orthorhombic Ti₂SiGe (Pmmm); LDA (VWN); near-Fermi-level density of states (DOS, window half-width ≈ 0.4 eV) 0.642 states/eV per atom
Tl2CrMnCl6 (P4/mmm), O substituting for Cl (next to 2 Cr), 8.33% O; GGA-PBEsol; near-Fermi-level density of states (DOS, window half-width ≈ 0.4 eV) 0.233 states/eV per atom; electron spin polarization in an energy window around EF 95.00 %; total magnetic moment per cell 17 Bohr magnetons; maximum atom-resolved spin moment 4.284 Bohr magnetons
rhombohedral AlGaNAs (R3m); r²SCAN; near-Fermi-level density of states (DOS, window half-width ≈ 0.4 eV) 0.104 states/eV per atom
cubic RuNiCo₆Si₁₆ (Fm3̄m); GGA-PBEsol; near-Fermi-level density of states (DOS, window half-width ≈ 0.4 eV) 0.331 states/eV per atom; Co₃NiSi₈–Co₃RuSi₈ mixing energy (Pm3̄m endmembers as reference) 1.252 meV atom⁻¹